compound	space group	method	remark	formation energy [eV/atom]
Cs2RbTaS2Se2	Cmm2	PET-OMat-S (machine-learned potential)	-	-1.23
Mo<sub>2</sub>Co<sub>5</sub>Ru	Amm2, no. 38	HSE06 hybrid DFT	doubtful: it includes the strain energy of another functional's geometry	0.50